Computed values

LAK on r2SCAN geometries gives an In atom (bonded to 5 O; to 6 O without the defect; 2.40 Å from the defect) at an O vacancy (charge 0; the missing O was bonded to 2 In and 2 Zn; nearest metals In at 1.7 Å, Zn at 1.8 Å, In at 2.4 Å, Ga at 3.0 Å and Zn at 3.5 Å) in am-InGaZnO₄ (remark: such values missed their lab check, which had only other elements; a learned potential made the glass; includes a lasting rearrangement of the glass) a ¹¹⁵In nuclear quadrupole coupling constant (C_Q) of 188 MHz.